Calculated properties

With r2SCAN+rVV10, we obtain for CsLiScBr5 (C2/c) an electron mass parallel to the c-axis of 1.1 m_0, a m_e* (⊥ bc) of 15 m_0 and an electron effective mass along [010] of 37 m_0.

Calculations on CsSrBiBr6 (No. 149) with r2SCAN+rVV10 yield an electron mass m* in the basal (ab) plane of 1.2 m_0 and an electron mass parallel to the c-axis of 0.82 m_0.

Calculations on Ag2V2O7 (No. 43) with r2SCAN meta-GGA yield an electron effective mass along [010] of 6.9 m_0, an electron mass parallel to the c-axis of 11 m_0 and an electron effective mass along a of 34 m_0.

Calculations on Gd2MoO3(SeO3)3 (No. 2) with r2SCAN meta-GGA yield an effective mass m_n* for electrons 24° away from the a axis of 5.0 m_0, a m_e* at 27° from b of 15 m_0 and an electron effective mass at 15° from [11−1] of 28 m_0.

With r2SCAN meta-GGA, we obtain for HoB6O9(OH)3 (No. 161) an electron mass m* in the basal (ab) plane of 0.69 m_0 and an electron mass parallel to the c-axis of 0.83 m_0.

With r2SCAN meta-GGA, we obtain for Y2CrS4 (No. 29) an electron effective mass along [010] of 0.37 m_0, an electron effective mass along a of 1.1 m_0 and an electron mass parallel to the c-axis of 1.2 m_0.

With r2SCAN meta-GGA, we obtain for Pd2PoO4 (No. 88) an electron mass m* in the basal (ab) plane of 2.2 m_0 and an electron mass parallel to the c-axis of 1.3 m_0.

With r2SCAN+rVV10, we obtain for Ca2SeAt2 (No. 166) an electron mass m* in the basal (ab) plane of 0.53 m_0 and an electron mass parallel to the c-axis of 6.9 m_0.

With r2SCAN meta-GGA, we obtain for CsNdNb2O7 (Pmc21) an electron mass parallel to the c-axis of 0.56 m_0 and an electron effective mass along [010] of 0.71 m_0.

Calculations on Au2Se3 (No. 15) with r2SCAN+rVV10 yield an electron effective mass at 8° from [10−1] of 0.53 m_0, an electron effective mass along [010] of 0.58 m_0 and an electron effective mass at 25° from the normal to the ab plane of 0.95 m_0.

With r2SCAN+rVV10, we obtain for Cs2BaNp2S7 (No. 139) an electron mass m* in the basal (ab) plane of 13 m_0 and an electron mass parallel to the c-axis of 22 m_0.

Calculations on Fr3KH4 (No. 65) with r2SCAN+rVV10 yield an electron effective mass along a of 0.43 m_0, an electron mass parallel to the c-axis of 0.45 m_0 and an electron effective mass along [010] of 0.46 m_0.

With r2SCAN+rVV10, we obtain for Rb2InPuCl6 (No. 14) an electron effective mass at 3° from the normal to the ab plane of 21 m_0, an electron effective mass along [010] of 21 m_0 and an effective mass m_n* for electrons 3° away from the a axis of 32 m_0.

With r2SCAN+rVV10, we obtain for C13H10AgF3N4O3S (No. 2) an electron effective mass along [1−1−1] of 0.45 m_0 and an electron effective mass at 15° from [11−1] of 6.3 m_0.

With r2SCAN meta-GGA, we obtain for SmPS (Pnma) an electron effective mass along a of 0.29 m_0, an electron effective mass along [010] of 0.30 m_0 and an electron mass parallel to the c-axis of 0.42 m_0.

With r2SCAN+rVV10, we obtain for Li4IBr2Cl (No. 31) an electron mass parallel to the c-axis of 0.41 m_0, an electron effective mass along a of 0.42 m_0 and an electron effective mass along [010] of 0.43 m_0.

Calculations on Sr2AlUS6 (No. 14) with r2SCAN meta-GGA yield an electron effective mass along [010] of 1.1 m_0, an electron effective mass along a of 2.2 m_0 and an effective electron mass along c* of 12 m_0.

With r2SCAN meta-GGA, we obtain for SnCO3 (No. 62) an electron effective mass along [010] of 0.70 m_0, an electron mass parallel to the c-axis of 1.9 m_0 and an electron effective mass along a of 3.3 m_0.

With r2SCAN meta-GGA, we obtain for K2BeS2 (Ibam) an electron effective mass along a of 0.33 m_0, an electron effective mass along [010] of 0.36 m_0 and an electron mass parallel to the c-axis of 0.44 m_0.

With r2SCAN+rVV10, we obtain for C6H5NO7PbS (No. 2) a CB effective mass m_e* at 21° from the a* direction of 6.2 m_0, an electron effective mass at 22° from [111] of 8.8 m_0 and an electron effective mass at 6° from [11−1] of 19 m_0.

Calculations on SrIn2P2 (No. 11) with r2SCAN+rVV10 yield an electron effective mass along [010] of 0.13 m_0, a m_e* (⊥ bc) of 0.39 m_0 and an electron mass parallel to the c-axis of 3.7 m_0.

With r2SCAN+rVV10, we obtain for C4H14N2O6P2Zn2 (No. 14) a CB effective mass m_e* at 2° from the a* direction of 33 m_0 and a conduction-band effective mass normal to that direction of 0.89 m_0.

With r2SCAN+rVV10, we obtain for NaAc2InTe4 (No. 10) an effective mass m_n* for electrons 7° away from the a axis of 0.46 m_0, an electron effective mass along [010] of 0.47 m_0 and an electron effective mass at 7° from the normal to the ab plane of 0.66 m_0.

Calculations on LaHO (P4/nmm) with r2SCAN meta-GGA yield an electron mass m* in the basal (ab) plane of 0.65 m_0 and an electron mass parallel to the c-axis of 0.80 m_0.

Calculations on SrRuO3 (No. 11) with r2SCAN meta-GGA yield an electron effective mass along [010] of 3.0 m_0.

With r2SCAN+rVV10, we obtain for Li2SrPaBr8 (No. 2) an effective mass m_n* for electrons 5° away from the c axis of 3.7 m_0 and a m_e* at 15° from b of 43 m_0.

With r2SCAN+rVV10, we obtain for KSe2Br4 (No. 1) a m_e* at 12° from b of 1.2 m_0, an electron effective mass at 15° from [10−1] of 4.9 m_0 and a CB effective mass m_e* at 19° from the a* direction of 11 m_0.

With r2SCAN+rVV10, we obtain for NaHoCl4 (No. 13) an effective mass m_n* for electrons 4° away from the c axis of 1.1 m_0, an electron effective mass along [010] of 2.1 m_0 and a CB effective mass m_e* at 4° from the a* direction of 3.2 m_0.

Calculations on Na2BaTiO4 (I-42m) with r2SCAN meta-GGA yield an electron mass m* in the basal (ab) plane of 0.64 m_0 and an electron mass parallel to the c-axis of 0.87 m_0.

With r2SCAN meta-GGA, we obtain for K3LiAs2O7 (No. 20) an electron mass parallel to the c-axis of 0.53 m_0, an electron effective mass along a of 0.55 m_0 and an electron effective mass along [010] of 0.57 m_0.

With r2SCAN+rVV10, we obtain for Cs2Pu2ZrS6 (No. 12) an electron effective mass along [010] of 16 m_0 and an electron effective mass along a of 33 m_0.

Calculations on ZnCoO(PO4) (No. 2) with r2SCAN+U yield an electron effective mass along [11−1] of 1.3 m_0 and an electron effective mass at 3° from [111] of 6.5 m_0.